First-principles data

Task: estimate the PBEsol on HSE06 geometries result for the Sc-La pair (Sc_{Zr}–La_{Zr}) in monoclinic zirconium(IV) oxide in No. 14 (charge -1, spin 1/2, about C1 symmetry, nucleus: Zr with 7 O at 2.06 to 2.23 Å, 3.11 Å from the atom with the most spin) (remark: this charge is never the stable one; the isotropic part lacks core polarization).
Answer: axial ⁹¹Zr hyperfine coupling b (A∥ = a + 2b) 0.18 MHz